First-principles data

Calculations on CH2CHCH2 loss from Ir(CH2CHCH2)3* to give Ir(CH2CHCH2)2* and CH2CHCH2* on Ir(111) with a pre-existing adlayer of 1.9 CH2CHCH2 per nm² (lateral cell area: 1.61 nm²) with rev-vdW-DF2 yield a Ir-C distance in the transition state (breaking bond) of 2.68 Å, a magnitude of the transition state's imaginary frequency (rigid slab) of 58 cm-1, a net Bader charge on the adsorbate in the transition state of 0.21 e and a zero-point correction to the forward barrier of 0.03 eV.